Crystal, Case, Theory, Remark, "E(+1/-1) − EV, with EV of GaN [eV]"
H interstitial at Si3N4/polar GaN interfaces, "1.0 Å into amorphous Si3N4 from interface 1, Ga face (0001) of GaN against Si3N4, bonded to 1 N at charge +1 and to 1 Si at charge -1", TASK, one site in one model; the defect moves or rebonds away from this site; the same calculation in HSE06 missed its lab check, 2.35